Simulation summary

Cr$_2$BaO$_4$ (Pmmn)
functional: r²SCAN
net magnetization: 0.00 μB/atom

SrNb2O4 (Pbcm)
functional: r²SCAN+rVV10
net magnetization: 0.00 μB/atom

La2Cu5Ge3 (P4mm)
functional: r²SCAN
net magnetization: 0.00 μB/atom

BEL (C2/c)
functional: HSEsol
net magnetization: 0.00 μB/atom

Ni2In-type GaNiMn
functional: r²SCAN
net magnetization: 1.33 μB/atom

trigonal GST427
functional: r²SCAN+D4
net magnetization: 0.00 μB/atom

hexagonal yttrium disilicide
functional: r²SCAN+rVV10
net magnetization: 0.00 μB/atom

MoSn$_2$O$_6$ (P4$_2$/mnm)
functional: HSEsol
net magnetization: 0.00 μB/atom

Cu$_2$Ni$_7$ (I4/mmm)
functional: r²SCAN
remark: the magnetic order is undecided
net magnetization: 0.54 μB/atom

IrSb$_2$ (P2$_1$/c)
functional: r²SCAN
net magnetization: 0.00 μB/atom

Fe$_6$LiGe$_6$ (P6/mmm)
functional: r²SCAN
net magnetization: 0.00 μB/atom

Ni$_2$Ti$_4$O (Fd$\bar{3}$m)
functional: r²SCAN
net magnetization: 0.44 μB/atom

CdHgS$_2$ (P3m1)
functional: r²SCAN+rVV10
net magnetization: 0.00 μB/atom

TaYB$_4$ (Pbam)
functional: r²SCAN
net magnetization: 0.00 μB/atom

Al$_{16}$Co$_3$Sc$_4$ (P4/mmm)
functional: r²SCAN
net magnetization: 0.05 μB/atom

CdCu$_2$Cl$_4$ (I$\bar{4}$2m)
functional: HSE06
net magnetization: 0.00 μB/atom

V$_2$TiC (Cmcm)
functional: r²SCAN
net magnetization: 0.00 μB/atom

TlHClF (Ima2)
functional: optB86b-vdW
net magnetization: 0.00 μB/atom

Sr3Ge2O7 (I4/mmm)
functional: r²SCAN
net magnetization: 0.00 μB/atom

Y$_3$Ge$_3$Si$_2$ (P$\bar{6}$2m)
functional: r²SCAN
net magnetization: 0.00 μB/atom

GaMg$_2$LiSe$_4$ (Pmn2$_1$)
functional: r²SCAN+rVV10
net magnetization: 0.00 μB/atom

hexagonal La2O2S (P-3m1)
functional: r²SCAN
net magnetization: 0.00 μB/atom

ZnAlAsSe (Pmm2)
functional: HSE06
net magnetization: 0.00 μB/atom

germanium(IV) oxide (Fdd2)
functional: r²SCAN+rVV10
net magnetization: 0.00 μB/atom